Computed values

When the (11-20) face of NaScS2 [R-3m, No. 166] (slab thickness = 3.7 Å) is calculated with r2SCAN+rVV10, the surface energy σ is 0.75 J/m^2.

We ran r²SCAN on MgHg4Se3STe [C2221, No. 20] and found that its mixing enthalpy with respect to I-4m2 MgHg4S4Te and I-4m2 MgHg4Se4Te is -10.06 meV per atom.

We ran r2SCAN+D3(BJ) on ZrNiBi [Cmcm, No. 63] and found that its DOS near E_F (about ±0.2 eV) is 0.550 states/eV per atom.

We ran DFT-LDA on the (100) face of SrCuNiP2 [I-4m2, No. 119] (slab thickness = 8.0 Å) and found that its vacuum work function is 3.76 eV.

We ran HISS on the (110) face of Ti2FePtSb2 [I-42d, No. 122] (slab thickness = 6.4 Å) and found that its EA is 3.97 eV.

We ran HISS on the (100) face of SrCuSF [P4/nmm, No. 129] (slab thickness = 5.8 Å) and found that its EA is 2.05 eV.

We ran GGA-PBEsol on Hf4VN4 [I4/m] and found that its single-crystal elastic constant C33 is 549.6 GPa, its single-crystal elastic constant C44 is 125.5 GPa, its ν (Hill average) is 0.248, its polycrystalline P-wave velocity is 5.868 km s⁻¹, its transverse sound velocity v_t of the polycrystalline aggregate is 3.397 km s⁻¹ and its θ_D^el is 491.3 K.

When CaSe2O5 [C2/c, No. 15] is calculated with GGA-PBEsol, the lowest zone-center optical phonon frequency (negative if imaginary) is -52.22 cm⁻¹.